We ran r2SCAN on the Sc-Mg-In compound Sc$_{4}$Mg$_{3}$In$_{2}$ (P$\bar{3}$m1, no. 164) and found that its elastic constant C$_{11}$ is 126 GPa, its elastic constant C$_{12}$ is 33.6 GPa, its elastic constant C$_{13}$ is 26.1 GPa, its elastic constant C$_{33}$ is 114 GPa, its elastic constant C$_{44}$ is 37.7 GPa and its elastic constant C$_{14}$ is -16.3 GPa.

When SrMo$_{2}$O$_{4}$(AsO$_{4}$)$_{2}$ (P2$_{1}$/c, no. 14) is calculated with r2SCAN, the elastic constant C$_{46}$ is -0.1 GPa.

When KScHBP$_{2}$O$_{9}$ (P$\bar{1}$, no. 2) is calculated with r2SCAN, the elastic constant C$_{24}$ is -12.5 GPa, the elastic constant C$_{25}$ is 7.3 GPa, the elastic constant C$_{26}$ is -7.6 GPa, the elastic constant C$_{34}$ is -20.4 GPa, the elastic constant C$_{35}$ is 6.8 GPa and the elastic constant C$_{36}$ is -10.1 GPa.

We ran r2SCAN on Sn$_{2}$(SO$_{4}$)$_{3}$ (P$\bar{1}$, no. 2) and found that its elastic constant C$_{45}$ is -2.8 GPa, its elastic constant C$_{46}$ is -1.4 GPa and its elastic constant C$_{56}$ is 1.4 GPa.

We ran r2SCAN+U+rVV10 on MnInF$_{3}$ (manganese indium fluoride) (P$\bar{1}$, no. 2) and found that its elastic constant C$_{24}$ is -14.8 GPa, its elastic constant C$_{25}$ is 2.1 GPa, its elastic constant C$_{26}$ is 1.4 GPa, its elastic constant C$_{34}$ is -5.5 GPa, its elastic constant C$_{35}$ is -1.1 GPa and its elastic constant C$_{36}$ is -0.1 GPa.

When the Y-Pd-Sn compound Y$_{3}$Pd$_{2}$Sn$_{4}$ (C2/m, no. 12) is calculated with r2SCAN, the elastic constant C$_{44}$ is 39.4 GPa, the elastic constant C$_{55}$ is 26.2 GPa, the elastic constant C$_{66}$ is 31.7 GPa, the elastic constant C$_{15}$ is -27.1 GPa, the elastic constant C$_{25}$ is -10.6 GPa and the elastic constant C$_{35}$ is -14.4 GPa.

When Y4SeS5 (Immm) is calculated with r2SCAN+rVV10, the elastic constant C$_{11}$ is 137 GPa, the elastic constant C$_{12}$ is 49.2 GPa, the elastic constant C$_{13}$ is 50.7 GPa, the elastic constant C$_{22}$ is 140 GPa, the elastic constant C$_{23}$ is 41.7 GPa and the elastic constant C$_{33}$ is 133 GPa.

When Y$_{3}$Fe$_{2}$Si$_{3}$ (yttrium iron silicide) (Cmcm, no. 63) is calculated with r2SCAN, the elastic constant C$_{11}$ is 183 GPa, the elastic constant C$_{12}$ is 76.4 GPa, the elastic constant C$_{13}$ is 47.1 GPa, the elastic constant C$_{22}$ is 152 GPa, the elastic constant C$_{23}$ is 31.6 GPa and the elastic constant C$_{33}$ is 196 GPa.

When Pd6Ag2Sn (C2/m) is calculated with r2SCAN (remark: elastically unstable), the elastic constant C$_{44}$ is 21.2 GPa, the elastic constant C$_{55}$ is 34.5 GPa, the elastic constant C$_{66}$ is 43.0 GPa, the elastic constant C$_{15}$ is -22.7 GPa, the elastic constant C$_{25}$ is 41.7 GPa and the elastic constant C$_{35}$ is -9.4 GPa.

When CuIn$_{3}$Se$_{5}$ (copper indium selenide) (P1, no. 1) is calculated with r2SCAN+rVV10, the elastic constant C$_{11}$ is 50.3 GPa, the elastic constant C$_{12}$ is 32.7 GPa, the elastic constant C$_{13}$ is 29.5 GPa, the elastic constant C$_{22}$ is 64.9 GPa, the elastic constant C$_{23}$ is 20.6 GPa and the elastic constant C$_{33}$ is 62.0 GPa.

When Al$_{4}$As$_{2}$O$_{9}$ (Pbam, no. 55) is calculated with r2SCAN, the elastic constant C$_{44}$ is 95.7 GPa, the elastic constant C$_{55}$ is 80.6 GPa and the elastic constant C$_{66}$ is 98.8 GPa.

When Hf2FeSi (Cmcm) is calculated with r2SCAN, the elastic constant C$_{44}$ is 94.1 GPa, the elastic constant C$_{55}$ is 123 GPa and the elastic constant C$_{66}$ is 78.9 GPa.

We ran r2SCAN+U on Mg$_{2}$NiF$_{6}$ (magnesium nickel fluoride) (P4$_{2}$/mnm, no. 136) and found that its elastic constant C$_{11}$ is 144 GPa, its elastic constant C$_{12}$ is 102 GPa, its elastic constant C$_{13}$ is 75.2 GPa, its elastic constant C$_{33}$ is 210 GPa, its elastic constant C$_{44}$ is 52.4 GPa and its elastic constant C$_{66}$ is 102 GPa.

When the Ti-Mn compound TiMn (Pm$\bar{3}$m, no. 221) is calculated with r2SCAN, the elastic constant C$_{11}$ is 173 GPa, the elastic constant C$_{12}$ is 40.7 GPa and the elastic constant C$_{44}$ is 48.4 GPa.

When the Y-In compound Y$_{3}$In$_{5}$ (Cmcm, no. 63) is calculated with r2SCAN, the elastic constant C$_{11}$ is 107 GPa, the elastic constant C$_{12}$ is 47.9 GPa, the elastic constant C$_{13}$ is 43.5 GPa, the elastic constant C$_{22}$ is 106 GPa, the elastic constant C$_{23}$ is 32.8 GPa and the elastic constant C$_{33}$ is 108 GPa.

We ran r2SCAN on Sc3ZrO6 (P21/m) and found that its elastic constant C$_{46}$ is 4.1 GPa.